First-principles data

(CH3)3CNH2* on Mo(110) at an EtCp precoverage of 2.3 nm⁻², slab area 1.75 × 10⁻¹⁴ cm² per cell by r2SCAN+rVV10//rev-vdW-DF2 (remark: the same calculation in rev-vdW-DF2 missed its lab check on clean surfaces; the clean surface's cell may differ in width) → ΔE_ads relative to the clean surface (positive = weaker adsorption) 0.65 eV
hydroxylated (0001) slab of hexagonal La2O3 (OH coverage: 10.0 nm⁻²), surface O atom (bonded to H and 2 La, and to Ti of the adsorbate; level with the adsorbate-free surface's top heavy atom; one of 2 alike) beside the adsorbed product of the step O-H* + TiCl4 → O-TiCl3* + HCl, surface coverage 0.83 nm⁻² by r2SCAN on r2SCAN+rVV10 geometries (remark: one of several forms of this termination; the surface is metastable, as it has a lower form; the product may have lower forms) → ground-state q_Bader(O) -1.30 e, max–min spread in initial-state O 1s chemical shifts among like atoms 0.13 eV